F/Si(100)-(2×1) with F-Si-Si-F dimers, etch step (*Ge)(*Si)(*SiF)SiF + HF(g) → (*Si)(*SiF)SiF2 + *GeH (HF breaking the Si-Ge back bond; Ge in place of one of the site's Si neighbours), 1.18 nm² slab model by transition-state theory on r²SCAN+rVV10 (remark: this method missed its lab check on barriers) => log10(r/s⁻¹) for barrier crossing per vacant site from the gas at 1 Torr and 25 °C -13.8, log10(r/s⁻¹) for barrier crossing per vacant site from the gas at 1 Torr and 250 °C -6.6, log10(r/s⁻¹) for barrier crossing per vacant site from the gas at 1 Torr and 600 °C -2.7, base-10 logarithm of the first-order rate constant in s⁻¹ for reaction of the adsorbed reactant at 25 °C -10.7, base-10 logarithm of the first-order rate constant in s⁻¹ for reaction of the adsorbed reactant at 250 °C -0.9, base-10 logarithm of the first-order rate constant in s⁻¹ for reaction of the adsorbed reactant at 600 °C 4.2